First-principles data

## (100)-oriented Si0.5Ge0.5 (2×1 reconstruction, starting termination of one H per dimer atom, subsequent HF uptake of 0.8 nm⁻²), recoil ejection of SiHF from the surface, single trajectory, recoil energy 7.019 eV, whole SiHF group kicked along the outward surface normal, 2 Si–Si bonds to the surface, group's Si atom 1.47 Å below the topmost atom, 1.22 nm² cell, 0 K
r2SCAN molecular dynamics results
normal kinetic energy of SiHF at 10.3 fs: 6.12 eV
normal kinetic energy of SiHF at 20.8 fs: 4.51 eV
normal kinetic energy of SiHF at 34.3 fs: 2.75 eV
normal kinetic energy of SiHF at 52.3 fs: 1.22 eV
normal kinetic energy of SiHF at 79.3 fs: 0.56 eV
normal kinetic energy of SiHF at 115.3 fs: 0.48 eV